* CoPtB [Ima2]: DFT (PBEsol) magnetic moment 0.22 μB/atom
* CsFeSe2 [Immm], spins alternating (100) planes: DFT (PBE) volume per atom 33.5 Å³ per atom
* AgInS2 [R-3m]: DFT (r2SCAN) enthalpy of formation -0.53 eV atom⁻¹
* B1 calcium monotelluride, at p = 0.5 GPa: GW (G0W0@PBE) calculated E_g^dir 4.091 eV
* La2NP [No. 123]: WC calculated bandgap energy 0.00 eV
* Ba2BiTaO6 [R-3], +0.8% biaxial strain in the (10-10) plane: DFT (PBEsol) c 14.77 Å, shortest O nearest-neighbour distance 1.996 Å, longest O bond length in the first coordination shell 2.001 Å
* Sn2S3Se [Cm], -1.5% biaxial strain in the (100) plane: PBE+D3(BJ) (remark: doubtful) low-frequency dielectric constant 15.9
* Ge2NbSi2Ti3 [No. 25]: PET-OMAD-S (machine-learned potential) modulus of rigidity (Hill average) 73.19 GPa, isotropic Young's modulus in the Voigt–Reuss–Hill (VRH) scheme 187.4 GPa, Poisson's ratio (Voigt–Reuss–Hill average) 0.281, aggregate compressional wave velocity V_P 6.365 km s⁻¹, aggregate shear-wave velocity V_S 3.515 km s⁻¹, elastic Debye temperature θ_D 469.2 K
* MoSe8TaTi2 [No. 25]: DFT (LDA) DOS near E_F (about ±0.4 eV) 0.534 states/eV per atom
* As3In6NP2 [No. 157]: MACE-MPA-0 (machine-learned potential) stiffness matrix element C44 19.60 GPa, Poisson's ratio (Voigt–Reuss–Hill average) 0.333, Vickers hardness predicted by an empirical model 3.508 GPa, aggregate compressional wave velocity V_P 4.175 km s⁻¹, aggregate shear-wave velocity V_S 2.090 km s⁻¹, elastic Debye temperature θ_D 236.4 K
* BaF6Zn2 [No. 164]: PET-MAD-S 1.6+D3(BJ) (machine-learned potential) volume per atom 13.6 Å³ per atom
* MoSeTe, two-dimensional crystal: DFT (PBE) (remark: doubtful) CBM depth below vacuum 4.23 eV
* ordered Cs0.5Rb0.5Cl [No. 123]: DFT (PBE) unit-cell parameter a 4.103 Å, c 8.221 Å, ρ 3.471 g/cm^3, average nearest-neighbor distance 3.532 Å, shortest Cl nearest-neighbour distance 3.508 Å, longest Cl bond length in the first coordination shell 4.276 Å
* HfS8TiZr2 [No. 156]: vdW-DF-C09 calculated bandgap energy 0.35 eV
* PdNiGe [P3m1], +1.6% biaxial strain in the (0001) plane: AM05 DOS near E_F (about ±0.2 eV) 0.579 states/eV per atom
* GeO4Ti [No. 65], +2% (100) biaxial strain, out-of-plane dimension fixed: DFT (PBE) wavenumber of the lowest-lying optical phonon at the Brillouin zone centre (negative if imaginary) -54.62 1/cm